{"compound": "MgCd2S3", "space_group": "Cmc21", "system": "(110) surface, ending in MgCdS2 over MgCdS2, from the bulk band edges", "method": "DFT-HSE06", "E_vac − E_CBM [eV]": 3.95}
{"compound": "Co13Ir2", "space_group": "P-1, #2", "system": "(11-2)-oriented surface, outermost layer Co13Ir2, subsurface Co13Ir2", "method": "DFT-r2SCAN", "specific surface energy [J m⁻²]": 2.28}
{"compound": "V3Ge0.75Ga0.25", "space_group": "Pm-3n, #223", "system": "configurationally random alloy", "method": "DFT-r2SCAN", "atomic volume [Å3/atom]": 13.5}
{"compound": "rutile germanium(IV) oxide", "space_group": "P4_2/mnm, #136", "system": "complex of a Sb atom occupying a Ge lattice site and a F atom occupying an O lattice site (SbGe–FO)", "method": "DFT-HSE06", "remark": "shallow levels aren't counted", "highest stable q [e]": 2, "most negative thermodynamically stable charge state [e]": 0}